First-principles data

| compound | case | theory | remark | lg of the substrate-to-substrate uptake rate ratio, W(110) divided by Si3N4, T = 150 °C | lg of the substrate-to-substrate uptake rate ratio, W(110) divided by Si3N4, T = 250 °C | lg of the substrate-to-substrate uptake rate ratio, W(110) divided by Si3N4, T = 350 °C |
|---|---|---|---|---|---|---|
| bare W(110) vs. amorphous Si3N4 (4.3 nm⁻² NH2, 4.3 nm⁻² NH) | initial uptake of tetrakis(dimethylamido)hafnium after the inhibitor butanoic acid (100 Pa; a full layer wherever it stays), precursor gas at 10 Pa | transition-state theory on r2SCAN+rVV10 (no better than guessing on published processes) | this method missed its lab check on sticking probabilities; first steps on ideal surfaces, not a film's selectivity; one patch of a glass that a learned potential made; the slab has a lower form; this approach missed its lab check on selectivity; uptake on Si3N4 may be too low; uptake on W(110) is rough | 51.3 | 41.5 | 34.8 |